Within r2SCAN-D4//ωB97X-D3(BJ), gaseous PhCHO (name: benzaldehyde) (remark: not checked against measurements) is found to have a vertical EA of 0.32 eV and a vertical electron detachment energy of the anion of 0.74 eV. Within ωB97M-V//ωB97X-D3(BJ), gaseous MnH(CO)4 (name: tetracarbonylhydridomanganese) (remark: not checked against measurements; far from the other functionals) is found to have a vertical EA of 1.62 eV and an adiabatic EA of 1.95 eV.